Simulation summary

[HSE] Ba2CuPd4Sn3 [P-4m2], Sr_Ba, 1 in 8: electronic DOS in a window of about ±0.4 eV centered on the Fermi energy = 0.468 states/eV per atom
[r2SCAN+SOC] N4TiZr3 [I4/mmm]: electronic DOS in a window of about ±0.4 eV centered on the Fermi energy = 0.398 states/eV per atom
[GGA-PBEsol] Ga2LaNi4Y [P-6m2], Co_Ni (next to 3 Ga, 1 La, 3 Ni and 3 Y), 1 in 16: electronic DOS in a window of about ±0.4 eV centered on the Fermi energy = 0.647 states/eV per atom
[r²SCAN] Bi2GaY6 [P-62m], Ga_i^{×}, 27-atom cell: electronic DOS in a window of about ±0.4 eV centered on the Fermi energy = 0.982 states/eV per atom
[HSE06+D3(BJ)] Hf2Se3Te [P3m1], Va_Se^{×} (site 4 of 6), 36-atom cell: electronic DOS in a window of about ±0.4 eV centered on the Fermi energy = 0.275 states/eV per atom
[HSE] FePtSc2 [Fm-3m], Va_Sc^{×}, 32-atom cell: electronic DOS in a window of about ±0.4 eV centered on the Fermi energy = 0.323 states/eV per atom
[HISS] CFeInNi2 [P4/mmm], In_Fe^{×}, 30-atom cell (remark: not the ground state): electronic DOS in a window of about ±0.4 eV centered on the Fermi energy = 0.185 states/eV per atom, spin polarisation in the vicinity of the Fermi level = 1.36 %, total magnetic moment per cell = 12.41 Bohr magnetons, largest on-site spin moment = 2.660 Bohr magnetons
[rVV10] CGe3Si4 [P-4m2], Sn_Ge (site 1 of 2), 1 in 12: electronic DOS in a window of about ±0.4 eV centered on the Fermi energy = 0.115 states/eV per atom